PET-MAD-S 1.6 (machine-learned potential) run on Ti2Nb2IrCu [P4/mmm] (remark: doubtful: the cell is unstable against strain in DFT) finished: elastic stiffness c44 = 90.10 GPa, ν_VRH = 0.356
PET-MAD-S 1.6 (machine-learned potential) run on CdIn4Sb4Se [R3m] finished: elastic stiffness c44 = 16.69 GPa, ν_VRH = 0.305, longitudinal wave velocity of the polycrystalline aggregate = 3.521 km s⁻¹, polycrystalline shear wave velocity = 1.864 km s⁻¹, elastic-constant Debye temperature T_D = 191.7 K
r²SCAN run on Hf4MnPd3 [P4/mmm], on the lattice of Ti4MnPd3 finished: elastic stiffness c44 = 105.6 GPa
PET-OMAD-S (machine-learned potential) run on Ti₃YN₄ [#194], with the lattice vectors of YHf₃N₄ finished: elastic stiffness c44 = 87.54 GPa, ν_VRH = 0.200, longitudinal wave velocity of the polycrystalline aggregate = 7.198 km s⁻¹, polycrystalline shear wave velocity = 4.407 km s⁻¹, elastic-constant Debye temperature T_D = 633.4 K
SevenNet-0 (machine-learned potential) run on Ti₂GeSiO₈ [#82] finished: elastic stiffness c44 = 27.06 GPa, ν_VRH = 0.387, longitudinal wave velocity of the polycrystalline aggregate = 7.447 km s⁻¹, polycrystalline shear wave velocity = 3.203 km s⁻¹, elastic-constant Debye temperature T_D = 509.7 K
SevenNet-0 (machine-learned potential) run on Co₄Sb₄SeS₃ [#146] finished: elastic stiffness c44 = 38.49 GPa, ν_VRH = 0.339, longitudinal wave velocity of the polycrystalline aggregate = 4.617 km s⁻¹, polycrystalline shear wave velocity = 2.281 km s⁻¹, elastic-constant Debye temperature T_D = 296.0 K
GGA-PBEsol run on Nb₂TaN₃ [#155] finished: elastic stiffness c44 = 240.9 GPa, ν_VRH = 0.221, longitudinal wave velocity of the polycrystalline aggregate = 7.896 km s⁻¹, polycrystalline shear wave velocity = 4.726 km s⁻¹, elastic-constant Debye temperature T_D = 707.7 K
r²SCAN run on K₂GeI₆ [#87] (remark: doubtful: the cell is unstable against strain in DFT) finished: elastic stiffness c44 = 4.67 GPa, ν_VRH = 0.354, longitudinal wave velocity of the polycrystalline aggregate = 2.092 km s⁻¹, polycrystalline shear wave velocity = 0.994 km s⁻¹, elastic-constant Debye temperature T_D = 97.60 K